| formula | symmetry | system | functional | remark | result |
|---|---|---|---|---|---|
| K₂MgCdSb₂ (potassium magnesium cadmium antimonide) | #115 | - | WC | - | theoretical E_g (direct) 0.477 eV |
| W₃Si₄ (tungsten silicide) | #139 | - | r2SCAN meta-GGA | - | average DOS within approximately ±0.2 eV of the Fermi level 0.171 states/eV per atom |
| SnSiO₄ | #65 | under biaxial strain of +2% in the (010) plane | HSE06 hybrid DFT | - | theoretical E_g (direct) 3.569 eV |
| SAt | P-1 | - | PET-MAD-S 1.6+D3(BJ) (machine-learned potential) | - | softest optical mode frequency at q = 0 (negative if unstable) 52.70 cm^-1 |
| HfRhNiCu | Pmmm | +1.6% biaxial strain in the (001) plane, other dimensions held | DFT-LDA | - | average DOS within approximately ±0.2 eV of the Fermi level 0.287 states/eV per atom; mean Fermi velocity ⟨v_F⟩ 2.975 10⁵ m/s; E_strain 9.816 meV atom⁻¹; average in-plane stress (tensile positive) 7.375 GPa |
| Hf2ZrSe2Te4 | P3m1 | +1.6% uniaxial strain along [11-20], other dimensions held | HSE06+D3(BJ) | - | average DOS within approximately ±0.2 eV of the Fermi level 0.124 states/eV per atom; E_strain 2.093 meV atom⁻¹; applied uniaxial stress (σ > 0 for tension) 1.610 GPa |
| Mg₂Hg₃Te₅ (magnesium mercury telluride) | #119 | - | r2SCAN meta-GGA | - | enthalpy of formation -0.53 eV/atom |
| BaSr₂CaSe₄ (barium strontium calcium selenide) | #10 | - | SG4 | doubtful: it includes the strain energy of another functional's geometry | enthalpy of formation -1.97 eV/atom |